Q: What does r2SCAN+rVV10 give for SiMe3(NMe2) adsorbed on bare θ-TaN(0001), ending in Ta (coverage 1.12 per nm², intact) (remark: the surface is metastable, as it has a lower form; at best metastable, as a reacted form is lower in r2SCAN+rVV10)?
A: The length of the shortest adsorbate-to-surface C-Ta bond is 2.75 angstrom, the length of the shortest adsorbate-to-surface N-Ta bond is 2.45 angstrom, the length of the shortest adsorbate-to-surface H-Ta bond is 2.23 angstrom, the largest Si-N bond length change, adsorbed minus free molecule is 0.094 angstrom, the largest C-N bond length change, adsorbed minus free molecule is 0.038 angstrom and the largest C-H bond length change, adsorbed minus free molecule is 0.028 angstrom.